Computed values

With r2SCAN+rVV10, we obtain for Pb(SO4)F2 [P21/c] a volume per atom of 13.1 Å^3/atom.

With DFT-r2SCAN, we obtain for AlFe<sub>4</sub>Ir<sub>3</sub> [P2<sub>1</sub>/m, monoclinic] a K<sub>0</sub> of 228 GPa.